1. Au2Cu4Sn3Bi3 (space group P3m1), neutral vacancy on the Cu sublattice (site 1 of 4), 36-atom cell: r2SCAN+SOC density of states N(E) averaged over approximately E_F ± 0.4 eV 0.402 states/eV per atom
2. Sc4SnC2Se (space group P-6m2): DFT (r2SCAN) density of states N(E) averaged over approximately E_F ± 0.4 eV 0.219 states/eV per atom